DFT results

Task: estimate the r2SCAN+rVV10 result for La4O4N (space group R-3m).
Answer: density 6.86 g/cm³, energy above competing phases 40 meV/atom, cohesive energy 6.80 eV/atom and states at Fermi level 0.16 per eV per atom